First-principles data

With r2SCAN meta-GGA, we obtain for Sr2MgRh4Sb3 (P-4m2) a Re(ε) at 633 nm of -1.1 and a dielectric loss factor ε″ at 633 nm wavelength of 16.

With r2SCAN meta-GGA, we obtain for CrMn2SbN (P4/mmm) a N(E_F) of 0.31 per eV per atom.

With r2SCAN meta-GGA, we obtain for Zr4N5 (C2/m) a mean imaginary part of the interband dielectric function from 800 to 2500 nm of 11.

With r2SCAN meta-GGA, we obtain for CaAg8Zn4 (I4/mmm) a Re(ε) at 633 nm of -20 and a dielectric loss factor ε″ at 633 nm wavelength of 11.

Calculations on Ti6IrSn (Pm-3) with r2SCAN meta-GGA yield a n(Sn 5p) per atom summed over filled states of 3.3 and a band center ε_5p − E_F of occupied Sn states of -3.16 eV.

Calculations on Ca3Pd3Ga8 (C2/m) with r2SCAN meta-GGA yield a closest Pd–Ga contact distance of 2.52 Å and a closest Ca–Ga contact distance of 2.96 Å.

Calculations on AgBi2TaO6 (P21/c) with r2SCAN meta-GGA yield a V/N of 14.8 Å3/atom.

Calculations on Sr2AgAu4Ge3 (P-4m2) with r2SCAN meta-GGA yield a n(Ag 4d) per atom summed over filled states of 9.9, a band center ε_4d − E_F of occupied Ag states of -4.78 eV, a n(Au 5d) per atom summed over filled states of 9.7, a band center ε_5d − E_F of occupied Au states of -4.97 eV, a n(Ge 4s) per atom summed over filled states of 1.7 and a band center ε_4s − E_F of occupied Ge states of -8.57 eV.

With r2SCAN meta-GGA, we obtain for Hf4PdZn (Cmmm) a V/N of 19.4 Å3/atom.

With r2SCAN meta-GGA, we obtain for ScTiIrO6 (P-31c) a pressure coefficient of the band gap dE_g/dP of -2.5 meV/GPa, a theoretical hydrostatic deformation potential of the gap (dE_g/dlnV) of 0.46 eV, a theoretical rate of change of the minimum vertical gap with the natural logarithm of volume of 0.22 eV, a log-log slope of magnetic moment versus volume of 0.42 and a K of 183 GPa.

With r2SCAN meta-GGA, we obtain for Rh3BiH (Pm-3m) a mean atoms-in-molecules (AIM) basin volume for Rh of 15.3 Å^3, a mean atoms-in-molecules (AIM) basin volume for Bi of 17.4 Å^3 and a mean atoms-in-molecules (AIM) basin volume for H of 2.8 Å^3.

Calculations on La2ZnPdO6 (P21/c) with r2SCAN meta-GGA yield an elastic constant C11 of 249 GPa, an elastic constant C12 of 132 GPa, an elastic constant C13 of 135 GPa, an elastic constant C22 of 192 GPa, an elastic constant C23 of 115 GPa and an elastic constant C33 of 254 GPa.